r2SCAN run on InTaO3 in Fd-3m finished: density = 7.71 g/cm^3, cohesion energy = 6.21 eV per atom, total density of states (TDOS) at EF = 0.054 per eV per atom
r2SCAN run on SmPd₄Ag₄ in I4/mmm finished: density = 10.77 g/cm^3, total density of states (TDOS) at EF = 0.257 per eV per atom
r2SCAN run on ordered Sn₀.₅Ge₀.₅O₂ in Cmmm finished: density = 6.62 g/cm^3, decomposition energy (negative if stable) = 51 meV atom⁻¹, cohesion energy = 4.88 eV per atom
r2SCAN run on FeCoNi₆ in Fm3̄m finished: density = 9.01 g/cm^3, decomposition energy (negative if stable) = 12 meV atom⁻¹, cohesion energy = 4.72 eV per atom, total density of states (TDOS) at EF = 0.79 per eV per atom
r2SCAN run on Pd₅Cu₂Ga in Pbam finished: density = 10.84 g/cm^3, decomposition energy (negative if stable) = 5 meV atom⁻¹, cohesion energy = 4.21 eV per atom, total density of states (TDOS) at EF = 0.25 per eV per atom
r2SCAN run on DyBi in Fm3̄m finished: density = 9.87 g/cm^3, decomposition energy (negative if stable) = -284 meV atom⁻¹, total density of states (TDOS) at EF = 0.11 per eV per atom
r2SCAN run on Ti₆Ge₂N₉ in P3̄m1 finished: density = 5.23 g/cm^3, decomposition energy (negative if stable) = 45 meV atom⁻¹, cohesion energy = 6.04 eV per atom, total density of states (TDOS) at EF = 0.28 per eV per atom
r2SCAN run on YTcRu in Imma finished: density = 8.84 g/cm^3, decomposition energy (negative if stable) = 16 meV atom⁻¹, cohesion energy = 5.81 eV per atom, total density of states (TDOS) at EF = 0.84 per eV per atom
r2SCAN run on KAgTa2O6 in R32 finished: density = 8.03 g/cm^3, decomposition energy (negative if stable) = 19 meV atom⁻¹, cohesion energy = 6.24 eV per atom
optB86b-vdW run on Ba8O7 in R-3m finished: density = 5.80 g/cm^3, decomposition energy (negative if stable) = 19 meV atom⁻¹, total density of states (TDOS) at EF = 0.21 per eV per atom
r2SCAN run on 3R-CuScO₂ finished: density = 4.59 g/cm^3, decomposition energy (negative if stable) = 12 meV atom⁻¹, cohesion energy = 5.99 eV per atom
r2SCAN+rVV10 run on CdZnInOF₅ in Pc finished: density = 5.64 g/cm^3, decomposition energy (negative if stable) = 76 meV atom⁻¹, cohesion energy = 3.86 eV per atom
optB86b-vdW run on Ge4SeS7 in C2/c finished: density = 3.28 g/cm^3, decomposition energy (negative if stable) = 25 meV atom⁻¹
LDA run on CaCoB₄ in Cmmm finished: density = 4.43 g/cm^3, decomposition energy (negative if stable) = 28 meV atom⁻¹, total density of states (TDOS) at EF = 0.20 per eV per atom
r2SCAN+U run on FeGaF₆ in R3̄ finished: density = 4.12 g/cm^3, decomposition energy (negative if stable) = 7 meV atom⁻¹
r2SCAN+rVV10 run on FeTeSe in Pmn21 finished: density = 7.82 g/cm^3, decomposition energy (negative if stable) = 61 meV atom⁻¹, cohesion energy = 3.57 eV per atom
r2SCAN run on Bi₂Pt₂O₇ in Fd3̄m finished: density = 10.80 g/cm^3, decomposition energy (negative if stable) = 11 meV atom⁻¹, cohesion energy = 4.23 eV per atom
r2SCAN+D4 run on CdSe₂O₅ in C2/c finished: density = 4.91 g/cm^3, decomposition energy (negative if stable) = -4 meV atom⁻¹
r2SCAN run on LuHfN₂ in P4/nmm, no spin finished: density = 12.87 g/cm^3, cohesion energy = 7.06 eV per atom, total density of states (TDOS) at EF = 0.207 per eV per atom
r2SCAN+rVV10 run on Ta2SiTe4 in P-1 finished: density = 8.30 g/cm^3, decomposition energy (negative if stable) = -22 meV atom⁻¹, cohesion energy = 4.95 eV per atom
r2SCAN run on Ba₃TeO₆ in Cc finished: density = 6.35 g/cm^3, decomposition energy (negative if stable) = -140 meV atom⁻¹, cohesion energy = 5.04 eV per atom
r2SCAN run on Rb₁₂BaSn₅I₁₂ in P3m1 finished: density = 3.85 g/cm^3, decomposition energy (negative if stable) = 37 meV atom⁻¹, cohesion energy = 2.83 eV per atom, total density of states (TDOS) at EF = 0.08 per eV per atom
r2SCAN+rVV10 run on chalcopyrite CuBTe₂ finished: density = 6.40 g/cm^3, decomposition energy (negative if stable) = 138 meV atom⁻¹, cohesion energy = 3.76 eV per atom
r2SCAN run on Fe₅Co₄Al in P4/mmm finished: density = 7.87 g/cm^3, decomposition energy (negative if stable) = 14 meV atom⁻¹, cohesion energy = 4.82 eV per atom, total density of states (TDOS) at EF = 0.32 per eV per atom